DFT results

Compound & Space group & System & Functional & Remark & Result \\
\hline
polar orthorhombic HfO₂ & Pca2₁ & N_O–C_O, charge 0, spin 1/2, on the O site with 4 Hf at a mean 2.18 Å and the O site with 4 Hf at a mean 2.18 Å, about C1 symmetry, nucleus: O with 3 Hf at 2.01 to 2.26 Å, 2.59 Å from the atom with the most spin & PBEsol on HSE06 geometries & the electron may be partly the host's own & isotropic ¹⁷O hyperfine coupling a -7.86 MHz; axial ¹⁷O hyperfine coupling b (A∥ = a + 2b) -4.24 MHz; quadrupole coupling eQVzz/h of ¹⁷O 1.57 MHz; net spin on the atom (in its Voronoi cell) 0.032 electrons \\
SiMe3(NHSiMe3) adsorbed on α-cristobalite SiO2(101) with 4.9 F per nm² & - & coverage 0.61 per nm², intact & HSE06-D3//r2SCAN+rVV10 & not checked against measurements & adsorption energy (negative if bound) -0.66 eV \\
alpha-Al2O3 & R-3c & Cl on O's site next to Ge on Al's site, charge +1, spin 1/2, about C1 symmetry, nucleus: Al with 5 O at 1.77 to 2.02 Å and 1 Cl at 2.12 Å, 4.07 Å from the atom with the most spin & DD-PBE0 on HSE06 geometries & this charge is never the stable one; the isotropic part lacks core polarization & isotropic ²⁷Al hyperfine coupling a 5.23 MHz; axial ²⁷Al hyperfine coupling b (A∥ = a + 2b) 0.59 MHz \\
beta-Si₃N₄ & - & Hf_Si–Ge_Si, charge -1, spin 1/2, about C1 symmetry, nucleus: Ge with 4 N at 1.79 to 1.83 Å, part of the defect, 3.33 Å from the atom with the most spin & DD-PBE0 on HSE06 geometries & this charge is never the stable one & quadrupole coupling eQVzz/h of ⁷³Ge 21.2 MHz; net spin on the atom (in its Voronoi cell) 0.002 electrons \\
Si(100)-(2×1), with one H on each dimer atom & - & band of the symmetric N-C stretch of CH2 bonded to C and N (mixed with the C-C stretch of CH3 bonded to C; rock of CH3 bonded to C; the higher in wavenumber of 2 such; one mode per cell) at the reacting site after the step Si-H* + Hf(NEt2)4 → Si-Hf(NEt2)3* + HNEt2, 1.2 nm² cell & rev-vdW-DF2 & the product may have lower forms & mean length of the stretching bonds 1.466 Å \\
dissociation of adsorbed CH₃CH₂I into adsorbed C₂H₅ and I on Ru(0001) with 1.3 preadsorbed ethylbenzene molecules per nm² & - & 1.59 nm² cell, PhEt: ethylbenzene & harmonic transition-state theory on optB88-vdW//rev-vdW-DF2 & the same calculation in rev-vdW-DF2 missed its lab check on clean surfaces' barriers; any barrier to entering the layer is left out & log10 of the reaction probability per collision from the gas (300 °C, if the layer doesn't block it) 0.0 \\
FeCl₂(101̄4) & - & reaction Fe* + 2 Cl* + 2 CH3CN(g) → Fe vacancy + FeCl2(CH3CN)2(g) at a top Fe atom (originally bonded to 5 Cl), 1.50 nm² cell & RPBE//r2SCAN+rVV10 & not checked against measurements; includes a rearrangement of the surface; its electronic state is in doubt; the vacancy's form may be peculiar to r2SCAN+rVV10 & overall reaction energy per atom removed -1.07 eV \\